According to DFT (r2SCAN), the (001) PdSi surface [P213] (4.8 Å slab) (remark: doubtful: it includes the strain energy of another functional's geometry) has a surface energy of 0.6 J/m2.
According to DFT (PBE), a (001) thin film of NiSi (around 8 Å in thickness) has a density of states within about 0.2 eV of the Fermi level of 0.477 states/eV per atom.
According to DFT (PBE), Mg substituting for Sn in Si2GeSn [R3m] (1 in 7) has a substitution energy of 0.4 eV.
At the DFT (PBEsol) level, Va(Ga)⁰ (site 3 of 4) in Ga4AlAs5 [Cm] (30-atom cell, chemical potentials of the pure elements) (remark: doubtful: it includes the strain energy of another functional's geometry) shows a formation energy of 3.7 eV.
At the DFT (r2SCAN) level, HgCdSTe [P3m1] shows a lattice constant a of 4.418 Å, a lattice constant c of 7.233 Å, a density of 6.420 g/cm³, a mean distance to the nearest neighbour of 2.629 Å and a shortest distance between two atoms of 2.536 Å.
At the r2SCAN+rVV10 level, the (001) Cu surface [Fm-3m] (10.7 Å slab) shows a work function of 4.7 eV. Measurements on it find a work function of 4.59 eV (fcc, single crystal, (001) face).
According to DFT (PBEsol), Se substituting for Cl (next to 3 Hf and 3 N) in a sheet of HfZrN2Cl2 (1 in 8) has a net spin moment of the cell of 1 μB and a largest spin moment on one atom of 0.307 μB.
According to DFT (PBE), the (0001) hcp Ni surface (8.2 Å slab) has a surface energy of 1.8 J/m2. Measurements on Ni (Fm-3m) find a mean surface energy of 1.86 J/m² (in ultra high vacuum or helium).
At the DFT (LDA) level, an atomically thin sheet of GaS [R-3m] (thickness of 2 layers) shows an ionization potential of 6.0 eV. Measurements on GaS (P63/mmc) find an ionisation energy of 6.5 eV.
At the DFT (PBE) level, Si4GeC2Sn [Cm] shows a mean distance from C to its 4 nearest neighbours of 2.131 Å.
At the DFT (LDA) level, a sheet of Sb2SeTe2 [R3m] (1 layer) (remark: doubtful) shows an ionization potential of 5.6 eV.
At the DFT (LDA) level, Sb(i)⁰ in Sb2Te3 [Pnma] (supercell of 40 atoms, under antimony-rich conditions) (remark: doubtful: it includes the strain energy of another functional's geometry) shows a formation energy of 1.6 eV.
At the MACE-MPA-0 (machine-learned potential) level, Ga(Al)⁰ (site 1 of 3) in Zn2GaAl3O8 [P1] (28-atom cell, chemical potentials of the pure elements) shows a formation energy of 2.5 eV.
At the PBE+D3(BJ) level, MoSeTe [Pm] shows a density of states within about 0.4 eV of the Fermi level of 0.345 states/eV per atom.
According to vdW-DF-cx, Zn substituting for Mn in NaMnO2 [P2/c] (1 in 8) (remark: doubtful: it includes the strain energy of another functional's geometry) has a substitution energy of 1.3 eV.
According to DFT (PBE), Se(Mo)⁰ (site 2 of 2) in WMo3Se8 [P-6m2] (simulation box of 36 atoms) has a net spin moment of the cell of 0.000 μB and a largest spin moment on one atom of 0.000 μB.
At the DFT (PBEsol) level, a (11-20) thin film of MgTe (thickness ≈ 9 Å, Se substituted for the outermost Te) shows an electron affinity of 3.4 eV.
At the optB88-vdW level, the (100) RuC2 surface [Pmmn] (3.8 Å slab) shows a work function of 4.7 eV.
According to DFT (LDA), Va(O)⁰ (next to 1 Nb and 1 Ta) in TaNbO5 [Pmc21] (28-atom cell, chemical potentials of the pure elements) has a formation energy of 6.2 eV.
At the DFT (LDA) level, the (11-20) CaCN2 surface [R-3m] (5.6 Å slab) shows an ionization potential of 4.2 eV.
According to DFT (PBE), Va(Si)⁰ (site 1 of 2) in Pd6GeSi2 [P3] (27-atom cell, chemical potentials of the pure elements) has a formation energy of 2.6 eV.
At the WC level, Co(Al) in WAlN2 [P3m1] (Co doping level: 25%) shows a density of states within about 0.4 eV of the Fermi level of 0.487 states/eV per atom.
According to hybrid DFT (HSE06), rhombohedral Al4C3 has a theoretical widest gap near the Fermi level of 2.172 eV and a theoretical gap between filled and empty levels of 2.172 eV. In experiments on it, the band gap is 3.0 eV (approximate value).
According to DFT (r2SCAN), Hf substituting for Ti (site 1 of 2) in ZrTi3O8 [C222] (1 in 9) has a theoretical widest gap near the Fermi level of 2.834 eV and a theoretical gap between filled and empty levels of 2.834 eV.